First-principles data

## one NH3 molecule on free-standing graphene with a six-atom hole (one ring)
r2SCAN+rVV10 results
remark: r2SCAN+rVV10 missed its lab check on the few such cases measured; one such state, which may not be the lowest
energy relative to the free gas (dissociated and chemisorbed): -7.82 eV